Simulation summary

PdPbF6 (R-3m) was studied in PET-MAD-S 1.6 (machine-learned potential), where its shear modulus (Hill average) equals 21.49 GPa, its Young's modulus (Hill average) equals 58.12 GPa, its elastic constant C11 equals 79.68 GPa, its elastic constant C12 equals 55.55 GPa, its elastic constant C13 equals 46.20 GPa and its elastic constant C33 equals 150.0 GPa. Within MACE-MPA-0 (machine-learned potential), In2ScLuN4 (Cmmm) is found to have a shear modulus (Hill average) of 125.4 GPa, a Young's modulus (Hill average) of 306.6 GPa, a Poisson's ratio (Hill average) of 0.223, a longitudinal speed of sound in a polycrystal of 6.499 km/s, a transverse speed of sound in a polycrystal of 3.883 km/s and an elastic Debye temperature of 549.5 K. ordered Cs0.5Rb0.5ZnP (P-3m1) was studied in PET-OMat-S (machine-learned potential), where its shear modulus (Hill average) equals 21.10 GPa, its Young's modulus (Hill average) equals 52.29 GPa, its elastic constant C11 equals 93.01 GPa, its elastic constant C12 equals 27.01 GPa, its elastic constant C13 equals 7.97 GPa and its elastic constant C33 equals 49.46 GPa. MgBa2SeO6 (Fm-3m) was studied in DFT (PBEsol), where its shear modulus (Hill average) equals 80.89 GPa, its Young's modulus (Hill average) equals 200.9 GPa, its elastic constant C11 equals 203.9 GPa, its elastic constant C12 equals 92.63 GPa, its elastic constant C44 equals 103.9 GPa and its Poisson's ratio (Hill average) equals 0.242. ordered Cd0.25Mg0.75S0.5Te0.5 (Pm) was studied in PET-MAD-S 1.6 (machine-learned potential), where its shear modulus (Hill average) equals 16.85 GPa, its Young's modulus (Hill average) equals 44.84 GPa, its Poisson's ratio (Hill average) equals 0.331, its longitudinal speed of sound in a polycrystal equals 4.249 km/s, its transverse speed of sound in a polycrystal equals 2.136 km/s and its elastic Debye temperature equals 233.8 K. LuSrBaAsO6 (F-43m) was studied in MACE-MPA-0 (machine-learned potential), where its shear modulus (Hill average) equals 87.27 GPa, its Young's modulus (Hill average) equals 217.2 GPa, its highest zone-centre vibration of the computed cell equals 720.4 cm⁻¹, its Poisson's ratio (Hill average) equals 0.245, its longitudinal speed of sound in a polycrystal equals 6.032 km/s and its transverse speed of sound in a polycrystal equals 3.507 km/s. Within MACE-MPA-0+D3(BJ) (machine-learned potential), ordered Li2SnSe1.5S0.5Te (P1) is found to have a shear modulus (Hill average) of 9.83 GPa, a Young's modulus (Hill average) of 26.35 GPa, a Poisson's ratio (Hill average) of 0.340, a longitudinal speed of sound in a polycrystal of 3.098 km/s, a transverse speed of sound in a polycrystal of 1.525 km/s and an elastic Debye temperature of 172.4 K. Within PBEsol+D3, InRbO2 (R-3m) is found to have a shear modulus (Hill average) of 50.55 GPa, a Young's modulus (Hill average) of 128.3 GPa, an elastic constant C11 of 172.9 GPa, an elastic constant C12 of 65.61 GPa and an elastic constant C13 of 46.80 GPa. Within SevenNet-0 (machine-learned potential), HgBeGeS4 (I-4) is found to have a shear modulus (Hill average) of 19.59 GPa, a Young's modulus (Hill average) of 50.75 GPa, an elastic constant C11 of 60.36 GPa, an elastic constant C12 of 29.12 GPa, an elastic constant C13 of 34.37 GPa and an elastic constant C33 of 55.60 GPa. Within PET-OMat-S (machine-learned potential), CuRu2Sc3 (Cmmm) is found to have a shear modulus (Hill average) of 43.35 GPa, a Young's modulus (Hill average) of 115.9 GPa, a Poisson's ratio (Hill average) of 0.336, a longitudinal speed of sound in a polycrystal of 5.154 km/s, a transverse speed of sound in a polycrystal of 2.559 km/s and an elastic Debye temperature of 334.2 K. Within SevenNet-l3i5 (machine-learned potential), Na2KPOS3 (Cm) is found to have a shear modulus (Hill average) of 9.61 GPa, a Young's modulus (Hill average) of 25.14 GPa, a Poisson's ratio (Hill average) of 0.308, a longitudinal speed of sound in a polycrystal of 4.086 km/s, a transverse speed of sound in a polycrystal of 2.153 km/s and an elastic Debye temperature of 252.6 K. Mo2TiCN2 (Cm) was studied in SevenNet-l3i5 (machine-learned potential), where its shear modulus (Hill average) equals 121.5 GPa, its Young's modulus (Hill average) equals 315.6 GPa, its Poisson's ratio (Hill average) equals 0.298, its longitudinal speed of sound in a polycrystal equals 7.475 km/s, its transverse speed of sound in a polycrystal equals 4.007 km/s and its elastic Debye temperature equals 613.7 K. Within GFN1-xTB (tight binding), InAlGaP3 (Cc) is found to have a shear modulus (Hill average) of 34.22 GPa, a Young's modulus (Hill average) of 88.60 GPa, a highest zone-centre vibration of the computed cell of 404.1 cm⁻¹, an energy of mixing from InAl2P3 and InGa2P3 in the Cc structure of -33.29 meV/atom, a Poisson's ratio (Hill average) of 0.294 and a Vickers hardness (empirical estimate) of 5.168 GPa. Ga2InN2As (Imm2) was studied in MACE-MPA-0 (machine-learned potential) (remark: doubtful: it relaxed to a cell whose proportions differ from the given one's by over 8%), where its shear modulus (Hill average) equals 25.66 GPa, its Young's modulus (Hill average) equals 69.70 GPa, its Poisson's ratio (Hill average) equals 0.358, its Vickers hardness (empirical estimate) equals 3.874 GPa, its longitudinal speed of sound in a polycrystal equals 4.387 km/s and its transverse speed of sound in a polycrystal equals 2.061 km/s. Within rVV10, CuCdI3 (C2/m) is found to have a shear modulus (Hill average) of 8.99 GPa, a Young's modulus (Hill average) of 23.84 GPa and a Poisson's ratio (Hill average) of 0.326. Ga3Mg6SiGe2 (C2) was studied in PET-OMat-S (machine-learned potential), where its shear modulus (Hill average) equals 20.89 GPa, its Young's modulus (Hill average) equals 55.22 GPa, its highest zone-centre vibration of the computed cell equals 299.3 cm⁻¹, its energy of mixing from Mg2GaSi and Mg2GaGe in the Amm2 structure equals 0.845 meV/atom, its Poisson's ratio (Hill average) equals 0.322 and its longitudinal speed of sound in a polycrystal equals 4.661 km/s. Within PET-MAD-S 1.6 (machine-learned potential), Ca4GaP (P4/mmm) is found to have a shear modulus (Hill average) of 17.93 GPa, a Young's modulus (Hill average) of 45.98 GPa, an elastic constant C11 of 52.19 GPa, an elastic constant C12 of 38.54 GPa, an elastic constant C13 of 14.60 GPa and an elastic constant C33 of 76.56 GPa. TaTlRa2O6 (Fm-3m) was studied in PET-MAD-S 1.6 (machine-learned potential), where its shear modulus (Hill average) equals 69.46 GPa, its Young's modulus (Hill average) equals 174.5 GPa, its elastic constant C11 equals 230.8 GPa, its elastic constant C12 equals 63.43 GPa, its elastic constant C44 equals 61.33 GPa and its Poisson's ratio (Hill average) equals 0.256. Within PET-MAD-S 1.6 (machine-learned potential), YInNa2IBr5 (P1) is found to have a shear modulus (Hill average) of 5.20 GPa, a Young's modulus (Hill average) of 14.02 GPa, a Poisson's ratio (Hill average) of 0.349, a longitudinal speed of sound in a polycrystal of 2.453 km/s, a transverse speed of sound in a polycrystal of 1.181 km/s and an elastic Debye temperature of 121.3 K. Within SevenNet-0+D3(BJ) (machine-learned potential), KRbS (P4/nmm) is found to have a shear modulus (Hill average) of 9.91 GPa, a Young's modulus (Hill average) of 25.38 GPa, an elastic constant C11 of 33.57 GPa, an elastic constant C12 of 11.97 GPa, an elastic constant C13 of 10.36 GPa and an elastic constant C33 of 41.50 GPa. AgK3C4N4 (R3c) was studied in PET-OMat-S (machine-learned potential), where its shear modulus (Hill average) equals 5.00 GPa, its Young's modulus (Hill average) equals 13.71 GPa, its elastic constant C11 equals 23.61 GPa, its elastic constant C12 equals 13.13 GPa, its elastic constant C13 equals 14.36 GPa and its elastic constant C33 equals 27.01 GPa. YSc4GaN6 (P-3m1) was studied in DFT (PBEsol), where its shear modulus (Hill average) equals 122.9 GPa, its Young's modulus (Hill average) equals 307.1 GPa, its elastic constant C11 equals 387.4 GPa, its elastic constant C12 equals 125.3 GPa, its elastic constant C13 equals 99.40 GPa and its elastic constant C33 equals 412.2 GPa. Ti3Te2Se (R32) was studied in optB88-vdW, where its shear modulus (Hill average) equals 62.37 GPa, its Young's modulus (Hill average) equals 153.7 GPa, its elastic constant C11 equals 144.9 GPa, its elastic constant C12 equals 53.78 GPa, its elastic constant C13 equals 67.28 GPa and its elastic constant C33 equals 212.9 GPa. AuPbSnI7 (P1) was studied in DFT (PBEsol), where its shear modulus (Hill average) equals 8.19 GPa, its Young's modulus (Hill average) equals 20.61 GPa, its highest zone-centre vibration of the computed cell equals 186.9 cm⁻¹, its energy of mixing from Pb2AuI7 and Sn2AuI7 in the P-1 structure equals 0.020 meV/atom, its Poisson's ratio (Hill average) equals 0.258 and its longitudinal speed of sound in a polycrystal equals 2.000 km/s. Within DFT (PBEsol), Ca2NF (R-3m) is found to have a shear modulus (Hill average) of 45.81 GPa, a Young's modulus (Hill average) of 113.7 GPa, an elastic constant C11 of 164.0 GPa, an elastic constant C12 of 42.91 GPa and an elastic constant C13 of 35.68 GPa. WZr5 (C2/m) was studied in MACE-MPA-0 (machine-learned potential), where its shear modulus (Hill average) equals 31.55 GPa, its Young's modulus (Hill average) equals 85.37 GPa, its Poisson's ratio (Hill average) equals 0.353, its longitudinal speed of sound in a polycrystal equals 4.158 km/s, its transverse speed of sound in a polycrystal equals 1.982 km/s and its elastic Debye temperature equals 236.7 K. PdPtAg10 (C2/m) was studied in EAM (force field), where its shear modulus (Hill average) equals 36.06 GPa, its Young's modulus (Hill average) equals 97.40 GPa, its highest zone-centre vibration of the computed cell equals 190.6 cm⁻¹, its energy of mixing from PdAg5 and PtAg5 in the Cmmm structure equals 3.984 meV/atom, its Poisson's ratio (Hill average) equals 0.351 and its longitudinal speed of sound in a polycrystal equals 3.674 km/s. Within DFT (r2SCAN), HgNa2GeTeSSe2 (P1) is found to have a shear modulus (Hill average) of 10.08 GPa, a Young's modulus (Hill average) of 26.83 GPa, a Poisson's ratio (Hill average) of 0.331, a longitudinal speed of sound in a polycrystal of 2.874 km/s and a transverse speed of sound in a polycrystal of 1.444 km/s. Within Stillinger-Weber (force field), ordered Cd0.875Hg0.125Se (P3m1) is found to have a shear modulus (Hill average) of 29.44 GPa, a Young's modulus (Hill average) of 74.59 GPa, an elastic constant C11 of 94.60 GPa, an elastic constant C12 of 34.60 GPa, an elastic constant C13 of 30.66 GPa and an elastic constant C33 of 98.55 GPa. TaZrSi (Imma) was studied in PET-OMAD-S (machine-learned potential), where its shear modulus (Hill average) equals 68.59 GPa, its Young's modulus (Hill average) equals 178.4 GPa, its Poisson's ratio (Hill average) equals 0.301, its longitudinal speed of sound in a polycrystal equals 5.045 km/s, its transverse speed of sound in a polycrystal equals 2.693 km/s and its elastic Debye temperature equals 344.5 K. Within PET-OMAD-S+D3(BJ) (machine-learned potential), Al2SSe2 (Imm2) is found to have a shear modulus (Hill average) of 22.69 GPa, a Young's modulus (Hill average) of 56.96 GPa, a Poisson's ratio (Hill average) of 0.255, a longitudinal speed of sound in a polycrystal of 4.359 km/s, a transverse speed of sound in a polycrystal of 2.498 km/s and an elastic Debye temperature of 293.6 K. In2GaBAs4 (P3m1) was studied in DFT (PBEsol), where its shear modulus (Hill average) equals 30.17 GPa, its Young's modulus (Hill average) equals 78.51 GPa, its elastic constant C11 equals 97.66 GPa, its elastic constant C12 equals 47.90 GPa, its elastic constant C13 equals 36.64 GPa and its elastic constant C33 equals 164.4 GPa.